Simulation summary

SrCu4Ga2 in I4/mcm by r²SCAN → electrons per atom (filled shells, Cu 3d) 9.7, band centre from the Fermi level (filled shells, Cu 3d) -3.24 eV, electrons per atom (filled shells, Ga 4s) 1.4, band centre from the Fermi level (filled shells, Ga 4s) -6.60 eV, electrons per atom (filled shells, Ga 4p) 2.9, band centre from the Fermi level (filled shells, Ga 4p) -2.83 eV
LaMg4Ge2 in P42/mnm by r²SCAN → reflectance (450 nm) 54 %, reflectance (550 nm) 57 %, reflectance (633 nm) 56 %, reflectance (650 nm) 57 %
LaMgCu2Zn2 in P-3m1 by r²SCAN → quadrupole coupling size (Mg) 2.56 MHz, highest NQR line (Mg) 0.769 MHz, field gradient Vzz (Cu) 3.01 ×10²¹ V/m², field gradient's asymmetry (Cu) 0.00, quadrupole coupling size (Cu) 16.0 MHz, highest NQR line (Cu) 8.02 MHz
Ca5Au4Ge in P4/mmm by r²SCAN → shear modulus 24.6 GPa, Young's modulus 64.2 GPa, Poisson ratio 0.30, density 7.49 g/cm³, hydrostatic bulk modulus 54.6 GPa, universal anisotropy index 0.15
Tl2GeIBr3 in I4mm by r²SCAN+rVV10 → mean electron effective mass 0.24 m_e
Ti6RhTe2 in P-62m by r²SCAN → reflectance (450 nm) 52 %, reflectance (550 nm) 52 %, reflectance (633 nm) 59 %, reflectance (650 nm) 60 %
Mg2PtCu in Pmmm by r²SCAN → formation energy -0.48 eV/atom
LiMg2TcN4 in Pmn21 by r²SCAN → electron density of states mass 4.0 m_e, effective density of conduction states at 300 K 2e+20 per cm³, distance to the next conduction band 0.00 eV, hole mass 3.0 m_e, hole density of states mass 6.6 m_e, effective density of valence states at 300 K 4.3e+20 per cm³
Pd13Cu2 in P-1 by r²SCAN → magnetisation 0.23 T, spin polarisation at Fermi level -63 %
SrBiSe3 in P212121 by r²SCAN+rVV10 → electron mass (along a) 0.14 m_e, electron mass (along c) 1.6 m_e, electron mass (along b) 7.2 m_e
LiGe2N3 in Cmc21 by r²SCAN → gap slope with pressure 39.5 meV/GPa, calculated gap slope with log volume -5.34 eV, calculated least direct gap slope with log volume -5.34 eV, hydrostatic bulk modulus 135 GPa
NaAgFeCl4 in I212121 by r²SCAN+U → electron density of states mass 24 m_e, effective density of conduction states at 300 K 2.9e+21 per cm³, distance to the next conduction band of its spin 0.00 eV, hole mass 4.7 m_e, hole density of states mass 4.1 m_e, effective density of valence states at 300 K 2.1e+20 per cm³